DFT results

Sr₄Mg₃MnF₁₆ in Cm by PBE+U → lattice constant a 18.78 Å, lattice constant b 4.017 Å, lattice constant c 11.47 Å, β of the conventional cell 127.5 °